1. Ti2TaNbC4 (space group I4/mmm), Si substituting for C (next to 2 Nb, 2 Ta and 2 Ti), 1 in 16: r²SCAN lattice parameter a 4.473 Å, c lattice constant 8.849 Å, mean distance between the dopant and its 6 nearest neighbours 2.368 Å, volume change per atom 3.451 %
2. Ca4Sn2N (space group I41/amd), P substituting for N, 1 in 4: HSE12s DOS near E_F (about ±0.4 eV) 0.414 states/eV per atom